We ran r²SCAN on an oxygen vacancy near the a-SiO2/β-Ga2O3(010) interface (5.8 Å into the amorphous SiO2 from interface 1, at a site bonded to 2 Si, Fermi level at the VBM of β-Ga2O3, against O2 molecules) (remark: one site in one model; not checked against measurements) and found that its formation energy for a defect charge of +1 is 4.66 eV and its formation energy for a defect charge of 0 is 5.60 eV.

We ran r²SCAN on oxygen interstitial close to the amorphous Hf0.5Zr0.5O2/amorphous SiO2 interface (4.0 Å into the amorphous Hf0.5Zr0.5O2 from interface 1, bonded to 3 Hf + 1 O at charge +2, bonded to 1 Hf + 1 Si at charge -2, Fermi level at the VBM of amorphous Hf0.5Zr0.5O2, against O2 molecules) (remark: one site in one model; the defect moves or rebonds away from this site; not checked against measurements) and found that its formation energy for a defect charge of 0 is 0.98 eV.

When SiF3/PtSi(011) (b < a < c setting, Si-terminated) with 10.1 Si/nm² preadsorbed (slab area 1.58 × 10⁻¹⁴ cm² per cell) is calculated with r²SCAN+rVV10//rev-vdW-DF2 (remark: the same calculation in rev-vdW-DF2 missed its lab check on clean surfaces), the energy of formation from HF(g), SiH4(g) and H2(g) is -4.78 eV and the change in E_ads with respect to the pristine surface (positive = less strongly bound) is 0.30 eV.

We ran r²SCAN on N on Si's site near the interface of pseudomorphic Si0.75Ge0.25 on Si(001) (0.3 Å into the Si from interface 1, at a site bonded to 4 Si, Fermi level at the VBM of Si0.75Ge0.25, against N2 molecules and Si) (remark: one site in one model; not checked against measurements) and found that its formation energy for a defect charge of +1 is 1.53 eV, its formation energy for a defect charge of 0 is 1.39 eV and its formation energy for a defect charge of -1 is 1.79 eV.

We ran r²SCAN on an N vacancy near the SiO2/polar-Al0.25Ga0.75N interfaces (3.9 Å into the Al0.25Ga0.75N from interface 1, the metal face, (0001), of Al0.25Ga0.75N against SiO2, at a site bonded to 2 Al + 2 Ga, Fermi level at the VBM of Al0.25Ga0.75N, against N2 molecules) (remark: one site in one model; includes a wider rearrangement of the stack; not checked against measurements) and found that its formation energy for a defect charge of +2 is 2.31 eV, its formation energy for a defect charge of +1 is 2.38 eV and its formation energy for a defect charge of 0 is 4.97 eV.

We ran HISS on interstitial H near the interface of GeO2 on Ge(001) (0.3 Å into the amorphous GeO2 from interface 1, bonded to 1 O at charge +1, bonded to 1 Ge at charge -1, Fermi level at the VBM of Ge, against H2 molecules) (remark: one site in one model; includes a wider rearrangement of the stack; not checked against measurements) and found that its formation energy for a defect charge of -1 is 1.51 eV.

We ran HISS on a-In-Ga-Zn-O (In:Ga:Zn = 1:3:2) containing an F_i defect (site where it relaxes to a fluoride ion in the -1 charge state, F coordinated to Ga (2.00 Å) and In (2.24 Å), Fermi level at the CBM, relative to ½F2) (remark: a learned potential made the glass; not checked against measurements; one site in one model) and found that its energy of formation for charge state -1 is -4.18 eV.

When interstitial H near the interface of HfO2 on GaN(0001) (0.1 Å into the GaN from interface 2, the N face, (000-1), of GaN against HfO2, bonded to 1 N at charge +1, bonded to 3 Hf at charge -1, Fermi level at the VBM of GaN, against H2 molecules) is calculated with r²SCAN (remark: one site in one model; the H stays a proton, with its electrons on the stack's own atoms; not checked against measurements), the formation energy for a defect charge of 0 is 1.12 eV.